Task: estimate the hybrid DFT (HSE06) result for Ta_Ga in zinc blende AsGa (F-43m) (charge +1, spin 1/2, about D2d symmetry, nucleus: Ta with 4 As at 2.50 Å, part of the defect and with the most spin) (remark: transition-metal guests' couplings missed their lab check; the orbital term is left out, and may be large; the isotropic part lacks core polarization; in a test radical the isotropic part was over 25% off the all-electron value).
Answer: anisotropic hf constant b(¹⁸¹Ta) (defined by A∥ = a + 2b) -51.1 MHz

Q: What does DD-PBE0 on HSE06 geometries give for Ta_Zr–Cl_O in monoclinic O2Zr (P21/c) (charge -1, spin 1/2, on the O site with 3 Zr at a mean 2.09 Å, about C1 symmetry, nucleus: Ta with 6 O at 2.09 to 2.32 Å and 1 Cl at 2.39 Å, part of the defect and with the most spin) (remark: transition-metal guests' couplings missed their lab check; this charge is never the stable one; the orbital term is left out, and may be large; the isotropic part lacks core polarization)?
A: The anisotropic hf constant b(¹⁸¹Ta) (defined by A∥ = a + 2b) is -52.7 MHz.